Compound  Symmetry  System  Method  Electronic DOS in a window of about ±0.4 eV centered on the Fermi energy [states/eV per atom]
Y₈C₄Bi  C2/m  -  r²SCAN+SOC  0.684
2H-niobium disulphide  -  Ce(Nb), 25% Ce  DFT (LDA)  0.681